First-principles data

Within DFT-PBEsol, hexagonal ordered Ta2Ga0.5In0.5C in P-6m2 is found to have a volume of 14.6 Å³ per atom.
In experiments on Mg0.5Zn0.5O (alloy), the band gap is 4.5 eV (film, metastable solid solution). MgZnO2 in R3m (at 6 GPa) was studied in DFT-r2SCAN, where its calculated band gap equals 2.31 eV.
orthorhombic Pb3TeO4I2 in Amm2 was studied in MS-B86bl, where its electron effective mass equals 0.45 m₀.
When CdS (P63mc) is measured, the thermal conductivity is 20 W/(m K) (300 K, approximate). Within PET-OMAD-S (machine-learned potential), cubic CdS in F-43m is found to have an average κ_L at room temperature of 16.36 W m-1 K-1 and an average lattice thermal conductivity of the isotopically pure crystal at room temperature of 17.25 W m-1 K-1.